DFT results

We ran PET-MAD-S 1.6 (machine-learned potential) on CSi4 (Imm2) ((001) biaxial strain, ε = +4.5%) and found that its E_strain is 37.25 meV atom⁻¹ and its average of the two in-plane principal stresses (tension taken as positive) is 8.207 GPa.

When Ga2AlAs3 (I-4m2) ((001) biaxial strain, ε = -2.4%) is calculated with PET-OMat-S (machine-learned potential), the lowest optical-branch frequency at the BZ center (negative for an imaginary mode) is 69.41 cm^-1.

We ran B1WC on Ag2SbInSe4 (Ama2) and found that its computed E_g (direct) is 1.026 eV.

When SnGeSi6 (I-4) is calculated with HSE, the effective mass of electrons is 0.26 mₑ.